Computed values

cubic TiTc2Ge (space group Fm-3m) | r2SCAN | density 9.20 g/cm³ | cohesive energy 5.68 eV/atom | states at Fermi level 0.91 per eV per atom